Calculated properties

Q: What does LAK on r2SCAN geometries give for an O atom (neighbours Ga at 1.84 Å (which has 4 O), Ga at 1.88 Å (3 O), In at 2.16 Å (5 O); 2.53 Å from the defect) at an O vacancy holding one H (charge 0; as H on metal; the missing O was bonded to 2 In and 1 Ga; nearest metals Ga at 1.8 Å, In at 2.2 Å, In at 2.4 Å, Ga at 3.3 Å and Zn at 3.3 Å) in InGaZnO4 in a low-density amorphous state at 4.75 g/cm³ (remark: a learned potential made the glass; it may ionize in a larger cell; this form is never the stable one in HSE06)?
A: The s-projected atomic spin population (PAW sphere) is 0.018 electrons and the p-orbital spin population in the atom's PAW sphere is 0.050 electrons.

Q: What does DFT-r2SCAN give for a Ga atom (neighbours O at 1.83, 1.86, 1.87 and 1.90 Å; nearest metal Ga at 2.97 Å; 4.62 Å from the defect) at an O vacancy holding one H (charge 0; as H on metal; the missing O was bonded to 3 Ga; nearest metals Ga at 1.7 Å, Ga at 1.8 Å, Ga at 2.0 Å, Ga at 3.2 Å and Ga at 3.5 Å) in non-crystalline Ga-Zn oxide of metal composition Ga:Zn = 5:1 (remark: a learned potential made the glass; this form is never the stable one in HSE06)?
A: The s-projected atomic spin population (PAW sphere) is 0.007 electrons, the p-orbital spin population in the atom's PAW sphere is 0.005 electrons and the d contribution to the atomic spin moment inside the PAW sphere is 0.001 electrons.

Task: estimate the LAK on r2SCAN geometries result for an O atom (neighbours Ga at 1.89 Å (which has 4 O), Ga at 1.98 Å (4 O), In at 2.15 Å (5 O), In at 2.39 Å (6 O); 2.85 Å from the defect) at an O vacancy (charge +1; the missing O was bonded to 1 In, 2 Ga and 1 Zn; nearest metals Ga at 1.8 Å, In at 2.3 Å, Zn at 2.7 Å, Ga at 2.8 Å and Zn at 3.2 Å) in In-Ga-Zn oxide (amorphous, 1:4:1 metal atomic ratio) (remark: a learned potential made the glass; this form is never the stable one in HSE06).
Answer: s-projected atomic spin population (PAW sphere) 0.010 electrons and p-orbital spin population in the atom's PAW sphere 0.066 electrons

Task: estimate the DFT-r2SCAN result for an O atom (neighbours Zn at 2.05 Å (which has 4 O), Zn at 2.06 Å (4 O), In at 2.22 Å (5 O), In at 2.28 Å (5 O); H at 2.14 Å; 2.14 Å from the defect) at interstitial H (charge 0; as H on metal; nearest metals Zn at 1.8 Å, Zn at 1.9 Å, In at 2.1 Å, Zn at 2.1 Å and In at 3.2 Å) in In-Ga-Zn oxide (amorphous, 5:1:6 metal atomic ratio) (remark: a learned potential made the glass; the structure isn't a minimum in HSE06; this form is never the stable one in HSE06).
Answer: s-projected atomic spin population (PAW sphere) 0.007 electrons and p-orbital spin population in the atom's PAW sphere 0.154 electrons

Task: estimate the HSE06 on r2SCAN geometries result for an In atom (neighbours O at 2.07, 2.07, 2.12, 2.13 and 2.20 Å; nearest metal Zn at 3.18 Å; 5.12 Å from the defect) at an O vacancy (charge +1; the missing O was bonded to 2 Ga and 1 Zn; nearest metals Ga at 1.1 Å, Ga at 2.1 Å, Zn at 2.4 Å, Zn at 3.1 Å and Zn at 3.6 Å) in In-Ga-Zn oxide (amorphous, 1:3:6 metal atomic ratio) (remark: a learned potential made the glass; this form is never the stable one in HSE06).
Answer: s-projected atomic spin population (PAW sphere) 0.001 electrons, p-orbital spin population in the atom's PAW sphere 0.001 electrons and d contribution to the atomic spin moment inside the PAW sphere 0.001 electrons

Task: estimate the HSE06 on r2SCAN geometries result for an In atom (neighbours O at 2.07, 2.13, 2.21 and 2.22 Å; nearest metal Zn at 3.24 Å; 2.04 Å from the defect) with the most spin in its sphere at an O vacancy (charge +1; the missing O was bonded to 4 In; nearest metals In at 2.0 Å, In at 2.3 Å, In at 2.4 Å, In at 2.8 Å and Zn at 3.7 Å) in amorphous In-Zn oxide (In:Zn = 2:1) (remark: a learned potential made the glass; the structure isn't a minimum in HSE06; it may ionize in a larger cell; this form is never the stable one in HSE06).
Answer: s-projected atomic spin population (PAW sphere) 0.148 electrons, p-orbital spin population in the atom's PAW sphere 0.093 electrons and d contribution to the atomic spin moment inside the PAW sphere 0.003 electrons

Task: estimate the LAK on r2SCAN geometries result for a Zn atom (neighbours O at 1.91, 1.94, 1.97 and 2.07 Å; nearest metal Zn at 2.81 Å; 4.31 Å from the defect) at an O vacancy (charge +1; the missing O was bonded to 2 Ga and 1 Zn; nearest metals Ga at 1.7 Å, Zn at 2.9 Å, Ga at 3.0 Å, Ga at 3.1 Å and Ga at 3.3 Å) in In-Ga-Zn oxide (amorphous, 1:3:2 metal atomic ratio) (remark: a learned potential made the glass; this form is never the stable one in HSE06).
Answer: s-projected atomic spin population (PAW sphere) 0.002 electrons, p-orbital spin population in the atom's PAW sphere 0.002 electrons and d contribution to the atomic spin moment inside the PAW sphere 0.001 electrons

Q: What does DFT-r2SCAN give for an O atom (neighbours Ga at 1.84 Å (which has 4 O), Ga at 1.90 Å (5 O), Ga at 1.94 Å (3 O); 2.7 Å from the defect) at an O vacancy (charge +1; the missing O was bonded to 3 Ga; nearest metals Ga at 1.9 Å, Ga at 2.2 Å, Ga at 2.6 Å, Ga at 2.7 Å and Ga at 2.9 Å) in amorphous Ga2O3 (remark: a learned potential made the glass; this form is never the stable one in HSE06)?
A: The s-projected atomic spin population (PAW sphere) is 0.014 electrons and the p-orbital spin population in the atom's PAW sphere is 0.048 electrons.

Q: What does LAK on r2SCAN geometries give for an In atom (neighbours O at 2.09, 2.11, 2.15, 2.17 and 2.23 Å; nearest metal Ga at 3.09 Å; 3.63 Å from the defect) at interstitial H (charge 0; as H on metal; nearest metals Zn at 1.7 Å, In at 2.4 Å, Zn at 3.0 Å, In at 3.2 Å and Zn at 3.2 Å) in In-Ga-Zn oxide (amorphous, 4:2:3 metal atomic ratio) (remark: a learned potential made the glass; the structure isn't a minimum in HSE06; this form is never the stable one in HSE06)?
A: The s-projected atomic spin population (PAW sphere) is -0.002 electrons, the p-orbital spin population in the atom's PAW sphere is -0.001 electrons and the d contribution to the atomic spin moment inside the PAW sphere is 0.001 electrons.

Task: estimate the HSE06 on r2SCAN geometries result for an O atom (neighbours In at 2.12 Å (which has 5 O), In at 2.19 Å (5 O), In at 2.27 Å (5 O), In at 2.45 Å (6 O); 3.26 Å from the defect) at an O vacancy (charge +1; the missing O was bonded to 4 In; nearest metals In at 2.1 Å, In at 2.2 Å, In at 2.3 Å, In at 2.7 Å and Ga at 3.6 Å) in amorphous In-Ga oxide (In:Ga = 2:1) (remark: a learned potential made the glass; this form is never the stable one in HSE06).
Answer: s-projected atomic spin population (PAW sphere) 0.007 electrons and p-orbital spin population in the atom's PAW sphere 0.072 electrons

Task: estimate the LAK on r2SCAN geometries result for a Ga atom (neighbours O at 1.89, 1.89, 1.93, 2.00 and 2.11 Å; nearest metal Ga at 2.99 Å; 2.66 Å from the defect) at interstitial H (charge 0; as H on metal; nearest metals Zn at 1.8 Å, Ga at 2.6 Å, Ga at 2.7 Å, Ga at 2.9 Å and Zn at 3.1 Å) in In-Ga-Zn oxide (amorphous, 2:3:1 metal atomic ratio) (remark: a learned potential made the glass; this form is never the stable one in HSE06).
Answer: s-projected atomic spin population (PAW sphere) -0.002 electrons, p-orbital spin population in the atom's PAW sphere -0.002 electrons and d contribution to the atomic spin moment inside the PAW sphere 0.000 electrons

Q: What does HSE06 on r2SCAN geometries give for a Ga atom (neighbours O at 1.78, 1.81 and 1.81 Å; H at 1.88 Å; nearest metal In at 3.06 Å; 1.88 Å from the defect) at an O vacancy holding two H (charge +1; as H2; the missing O was bonded to 1 In and 2 Ga; nearest metals Ga at 1.9 Å, Ga at 2.2 Å, In at 2.4 Å, Ga at 3.3 Å and Ga at 3.6 Å) in amorphous In-Ga oxide (In:Ga = 1:5) (remark: a learned potential made the glass; this form is never the stable one in HSE06)?
A: The s-projected atomic spin population (PAW sphere) is 0.012 electrons, the p-orbital spin population in the atom's PAW sphere is 0.029 electrons and the d contribution to the atomic spin moment inside the PAW sphere is 0.014 electrons.

Task: estimate the DFT-r2SCAN result for a Ga atom (neighbours O at 1.85, 1.86, 1.99, 2.02 and 2.05 Å; nearest metal Ga at 2.72 Å; 2.43 Å from the defect) at an O vacancy (charge +1; the missing O was bonded to 2 Ga and 1 Zn; nearest metals Ga at 1.9 Å, Zn at 2.3 Å, Ga at 2.4 Å, Ga at 2.9 Å and Ga at 3.3 Å) in non-crystalline Ga-Zn oxide of metal composition Ga:Zn = 2:1 (remark: a learned potential made the glass; this form is never the stable one in HSE06).
Answer: s-projected atomic spin population (PAW sphere) 0.003 electrons, p-orbital spin population in the atom's PAW sphere 0.003 electrons and d contribution to the atomic spin moment inside the PAW sphere 0.002 electrons

Task: estimate the DFT-r2SCAN result for an In atom (neighbours O at 2.03, 2.09, 2.12, 2.18 and 2.32 Å; nearest metal Zn at 3.11 Å; 3.28 Å from the defect) at interstitial H (charge 0; as H on metal; nearest metals Zn at 1.7 Å, Zn at 1.8 Å, In at 2.4 Å, Zn at 3.2 Å and In at 3.3 Å) in non-crystalline In-Zn oxide of metal composition In:Zn = 1:1 (remark: a learned potential made the glass; the structure isn't a minimum in HSE06; this form is never the stable one in HSE06).
Answer: s-projected atomic spin population (PAW sphere) -0.001 electrons, p-orbital spin population in the atom's PAW sphere -0.001 electrons and d contribution to the atomic spin moment inside the PAW sphere 0.000 electrons

Task: estimate the DFT-r2SCAN result for an O atom (neighbours Ga at 1.87 Å (which has 3 O), In at 2.07 Å (4 O), In at 2.17 Å (5 O); 2.15 Å from the defect) at an O vacancy (charge +1; the missing O was bonded to 2 In and 1 Ga; nearest metals Ga at 1.9 Å, In at 2.2 Å, In at 2.6 Å, In at 3.5 Å and In at 3.7 Å) in In-Ga-Zn oxide (amorphous, 3:1:1 metal atomic ratio) (remark: a learned potential made the glass; it may ionize in a larger cell; this form is never the stable one in HSE06).
Answer: s-projected atomic spin population (PAW sphere) 0.012 electrons and p-orbital spin population in the atom's PAW sphere 0.027 electrons

Q: What does LAK on r2SCAN geometries give for an In atom (neighbours O at 2.07, 2.13, 2.17, 2.17, 2.46 and 2.61 Å; nearest metal In at 3.27 Å; 4.53 Å from the defect) at interstitial H (charge 0; as H on metal; nearest metals Zn at 1.7 Å, Zn at 1.8 Å, Zn at 3.0 Å, In at 3.6 Å and In at 3.7 Å) in amorphous In-Ga-Zn oxide (In:Ga:Zn = 3:1:2) (remark: a learned potential made the glass; the structure isn't a minimum in HSE06; this form is never the stable one in HSE06)?
A: The s-projected atomic spin population (PAW sphere) is -0.002 electrons, the p-orbital spin population in the atom's PAW sphere is -0.001 electrons and the d contribution to the atomic spin moment inside the PAW sphere is 0.001 electrons.

Task: estimate the DFT-r2SCAN result for an O atom (neighbours Zn at 2.00 Å (which has 4 O), In at 2.07 Å (5 O), In at 2.18 Å (6 O), In at 2.20 Å (4 O); 2.6 Å from the defect) at an O vacancy (charge +1; the missing O was bonded to 2 In and 2 Zn; nearest metals Zn at 2.0 Å, In at 2.1 Å, In at 2.4 Å, Zn at 2.8 Å and In at 3.4 Å) in amorphous In-Ga-Zn oxide (In:Ga:Zn = 2:1:3) (remark: a learned potential made the glass; it may ionize in a larger cell; this form is never the stable one in HSE06).
Answer: s-projected atomic spin population (PAW sphere) 0.007 electrons and p-orbital spin population in the atom's PAW sphere 0.043 electrons

Q: What does DFT-r2SCAN give for a Zn atom (neighbours O at 1.91, 1.98 and 2.01 Å; nearest metal Zn at 2.84 Å; 1.88 Å from the defect) at an O vacancy (charge +1; the missing O was bonded to 1 Ga and 2 Zn; nearest metals Ga at 1.7 Å, Zn at 1.9 Å, Zn at 2.8 Å, Ga at 3.3 Å and Zn at 3.4 Å) in amorphous In-Ga-Zn oxide (In:Ga:Zn = 1:1:4) (remark: a learned potential made the glass; this form is never the stable one in HSE06)?
A: The s-projected atomic spin population (PAW sphere) is 0.035 electrons, the p-orbital spin population in the atom's PAW sphere is 0.043 electrons and the d contribution to the atomic spin moment inside the PAW sphere is 0.006 electrons.

Q: What does DFT-r2SCAN give for an In atom (neighbours O at 2.09, 2.13, 2.15, 2.20 and 2.22 Å; nearest metal Zn at 2.95 Å; 4.9 Å from the defect) at an O vacancy (charge +1; the missing O was bonded to 2 In and 2 Zn; nearest metals In at 2.0 Å, Zn at 2.1 Å, In at 2.2 Å, Zn at 2.9 Å and Zn at 3.5 Å) in non-crystalline In-Zn oxide of metal composition In:Zn = 1:2 (remark: a learned potential made the glass; it may ionize in a larger cell; this form is never the stable one in HSE06)?
A: The s-projected atomic spin population (PAW sphere) is 0.004 electrons, the p-orbital spin population in the atom's PAW sphere is 0.001 electrons and the d contribution to the atomic spin moment inside the PAW sphere is 0.000 electrons.

Q: What does HSE06 on r2SCAN geometries give for a Zn atom (neighbours O at 1.91, 1.96, 2.01 and 2.17 Å; nearest metal Zn at 2.94 Å; 3.06 Å from the defect) at interstitial H (charge 0; as H on metal; nearest metals Zn at 1.7 Å, Zn at 1.8 Å, Zn at 3.1 Å, Zn at 3.3 Å and Ga at 3.3 Å) in non-crystalline Ga-Zn oxide of metal composition Ga:Zn = 1:5 (remark: a learned potential made the glass; the structure isn't a minimum in HSE06; this form is never the stable one in HSE06)?
A: The s-projected atomic spin population (PAW sphere) is -0.002 electrons, the p-orbital spin population in the atom's PAW sphere is -0.002 electrons and the d contribution to the atomic spin moment inside the PAW sphere is 0.004 electrons.

Q: What does DFT-r2SCAN give for an In atom (neighbours O at 2.04, 2.05, 2.09 and 2.24 Å; nearest metal Zn at 2.98 Å; 2.43 Å from the defect) at an O vacancy (charge +1; the missing O was bonded to 4 In; nearest metals In at 2.2 Å, In at 2.3 Å, In at 2.4 Å and In at 2.7 Å) in In-Ga-Zn oxide (amorphous, 10:1:1 metal atomic ratio) (remark: a learned potential made the glass; it may ionize in a larger cell; this form is never the stable one in HSE06)?
A: The s-projected atomic spin population (PAW sphere) is 0.008 electrons, the p-orbital spin population in the atom's PAW sphere is -0.001 electrons and the d contribution to the atomic spin moment inside the PAW sphere is 0.000 electrons.

Q: What does DFT-r2SCAN give for an In atom (neighbours O at 2.07, 2.10, 2.11, 2.20 and 2.30 Å; nearest metal Ga at 3.10 Å; 2.27 Å from the defect) at an O vacancy (charge +1; the missing O was bonded to 1 In and 2 Ga; nearest metals Ga at 1.8 Å, Ga at 2.0 Å, In at 2.3 Å, In at 3.3 Å and Ga at 3.5 Å) in non-crystalline In-Ga oxide of metal composition In:Ga = 1:2 (remark: a learned potential made the glass; it may ionize in a larger cell; this form is never the stable one in HSE06)?
A: The s-projected atomic spin population (PAW sphere) is 0.007 electrons, the p-orbital spin population in the atom's PAW sphere is 0.004 electrons and the d contribution to the atomic spin moment inside the PAW sphere is 0.002 electrons.

Q: What does LAK on r2SCAN geometries give for an O atom (neighbours Ga at 1.84 Å (which has 3 O), Zn at 2.00 Å (4 O), Zn at 2.03 Å (4 O), Zn at 2.20 Å (4 O); 2.6 Å from the defect) at an O vacancy (charge +1; the missing O was bonded to 1 In, 1 Ga and 2 Zn; nearest metals Ga at 1.7 Å, Zn at 2.3 Å, In at 2.4 Å, Zn at 2.5 Å and Zn at 3.3 Å) in In-Ga-Zn oxide (amorphous, 4:1:1 metal atomic ratio) (remark: a learned potential made the glass; it may ionize in a larger cell; this form is never the stable one in HSE06)?
A: The s-projected atomic spin population (PAW sphere) is 0.005 electrons and the p-orbital spin population in the atom's PAW sphere is 0.050 electrons.

Q: What does DFT-r2SCAN give for an O atom (neighbours Ga at 1.84 Å (which has 4 O), Ga at 1.89 Å (3 O), Zn at 2.02 Å (4 O); 2.66 Å from the defect) at an O vacancy (charge +1; the missing O was bonded to 1 In and 2 Ga; nearest metals Ga at 1.6 Å, Ga at 2.8 Å, In at 2.8 Å, In at 2.9 Å and Zn at 3.2 Å) in In-Ga-Zn oxide (amorphous, 1:2:1 metal atomic ratio) (remark: a learned potential made the glass; this form is never the stable one in HSE06)?
A: The s-projected atomic spin population (PAW sphere) is 0.007 electrons and the p-orbital spin population in the atom's PAW sphere is 0.059 electrons.

Q: What does DFT-r2SCAN give for an O atom (neighbours In at 2.20 Å (which has 5 O), In at 2.21 Å (4 O), In at 2.24 Å (5 O), In at 2.27 Å (5 O); 2.66 Å from the defect) at an O vacancy (charge +1; the missing O was bonded to 4 In; nearest metals In at 2.0 Å, In at 2.3 Å, In at 2.4 Å, In at 2.8 Å and In at 4.0 Å) in amorphous In2O3 (remark: a learned potential made the glass; it may ionize in a larger cell; this form is never the stable one in HSE06)?
A: The s-projected atomic spin population (PAW sphere) is 0.008 electrons and the p-orbital spin population in the atom's PAW sphere is 0.048 electrons.

Q: What does HSE06 on r2SCAN geometries give for an In atom (neighbours O at 2.14, 2.18, 2.18, 2.20 and 2.20 Å; nearest metal In at 3.26 Å; 4.83 Å from the defect) at an O vacancy (charge +1; the missing O was bonded to 2 In, 1 Ga and 1 Zn; nearest metals Ga at 2.1 Å, In at 2.2 Å, In at 2.5 Å, Zn at 2.5 Å and In at 3.5 Å) in In-Ga-Zn oxide (amorphous, 5:1:3 metal atomic ratio) (remark: a learned potential made the glass; the structure isn't a minimum in HSE06; it may ionize in a larger cell; this form is never the stable one in HSE06)?
A: The s-projected atomic spin population (PAW sphere) is 0.005 electrons, the p-orbital spin population in the atom's PAW sphere is 0.001 electrons and the d contribution to the atomic spin moment inside the PAW sphere is 0.000 electrons.

Task: estimate the DFT-r2SCAN result for an O atom (neighbours Ga at 1.85 Å (which has 5 O), In at 2.09 Å (5 O), In at 2.18 Å (6 O); 3.73 Å from the defect) at an O vacancy (charge +1; the missing O was bonded to 3 In; nearest metals In at 2.0 Å, In at 2.1 Å, In at 2.5 Å, Ga at 3.4 Å and In at 3.4 Å) in non-crystalline In-Ga oxide of metal composition In:Ga = 1:1 (remark: a learned potential made the glass; this form is never the stable one in HSE06).
Answer: s-projected atomic spin population (PAW sphere) 0.004 electrons and p-orbital spin population in the atom's PAW sphere 0.043 electrons

Q: What does HSE06 on r2SCAN geometries give for an O atom (neighbours Zn at 1.97 Å (which has 4 O), In at 2.26 Å (5 O), In at 2.26 Å (4 O), In at 2.27 Å (6 O); 3.41 Å from the defect) at an O vacancy (charge +1; the missing O was bonded to 2 In and 1 Ga; nearest metals In at 1.9 Å, Ga at 2.2 Å, In at 2.2 Å, Zn at 3.8 Å and In at 3.9 Å) in In-Ga-Zn oxide (amorphous, 2:1:1 metal atomic ratio) (remark: a learned potential made the glass; this form is never the stable one in HSE06)?
A: The s-projected atomic spin population (PAW sphere) is 0.003 electrons and the p-orbital spin population in the atom's PAW sphere is 0.049 electrons.

Task: estimate the HSE06 on r2SCAN geometries result for an In atom (neighbours O at 2.12, 2.13, 2.15 and 2.28 Å; nearest metal Zn at 3.02 Å; 3.48 Å from the defect) with the most spin in its sphere at an O vacancy holding one H (charge 0; as H on metal; the missing O was bonded to 1 In, 1 Ga and 2 Zn; nearest metals Zn at 1.9 Å, Ga at 2.0 Å, In at 2.1 Å, Zn at 2.3 Å and Zn at 3.4 Å) in In-Ga-Zn oxide (amorphous, 1:1:2 metal atomic ratio) (remark: a learned potential made the glass; it may ionize in a larger cell; this form is never the stable one in HSE06).
Answer: s-projected atomic spin population (PAW sphere) 0.092 electrons, p-orbital spin population in the atom's PAW sphere 0.049 electrons and d contribution to the atomic spin moment inside the PAW sphere 0.011 electrons